Calculations on a Zn atom (neighbours O at 1.86, 1.87 and 1.94 Å; nearest metal Zn at 3.07 Å; 2.03 Å from the defect) at an O vacancy (charge +2; the missing O was bonded to 1 In and 3 Zn; nearest metals In at 2.0 Å, Zn at 2.0 Å, Zn at 2.3 Å, Zn at 3.1 Å and Zn at 3.2 Å) in a-InGaZnO4 at a low density of 4.75 g/cm³ with HSE06 ΔSCF on r2SCAN geometries (remark: not checked against measurements; a learned potential made the glass; without the cell's charged background, about 0.2 eV higher per unit of positive charge) yield a ΔBE(Zn 2p) relative to the Zn mean in the defect-free film of 0.72 eV.